formula	space group	functional	result
RbTl3Br4	Im-3m	r²SCAN+rVV10	calculated density 6.73 g/cm³; energy relative to competing phases 1 meV/atom; E_coh per atom 2.94 eV atom⁻¹
defect chalcopyrite zinc indium selenide	-	DFT-r2SCAN	DOS effective mass of electrons m_de 0.15 m0; smallest principal value of the conduction-band effective mass tensor 0.14 m0; heaviest principal electron mass 0.18 m0; interband spacing to the next-higher band at the electron band edge 1.39 eV; r2SCAN DOS effective mass of holes 1.64 m0; hole effective mass in the lightest direction 0.62 m0
monoclinic TiCrAgS₄	P2/m	r²SCAN+rVV10	DOS effective mass of electrons m_de 1.13 m0; smallest principal value of the conduction-band effective mass tensor 0.24 m0; heaviest principal electron mass 17.93 m0; interband spacing to the next-higher band at the electron band edge 0.09 eV; hole density-of-states effective mass 0.38 m0; hole effective mass in the lightest direction 0.14 m0
CuAuS	Cmcm	DFT-HSE06	static ε_r 8.9